DFT results

Crystal, Space group, Case, Method, Volume [A^3/atom]
orthorhombic TiNbB4, "Pmma, orthorhombic", superlattice period 2 + 2, SevenNet-l3i5 (machine-learned potential), 9.0
tetragonal CaRhGe3, "I4mm, tetragonal", -, r²SCAN, 19.3